First-principles data

With r²SCAN+rVV10, we obtain for the reaction [C2H5S2]* + HfCl4 → Cl* + [C2H5S2]HfCl3 at a full inhibitor layer of 1,2-ethanedithiol (bound by ethanedithiol + OH* → C2H5S2* + H2O; 3.3 per nm²) on amorphous HfO2 with 6.7 OH per nm² (1.19 nm² cell) (remark: an unconfirmed saddle; one patch of a glass that a learned potential made) a q_Bader of the reacting S atom at the transition state of -0.64 e and a q_Bader of the reacting Cl atom at the transition state of -0.70 e.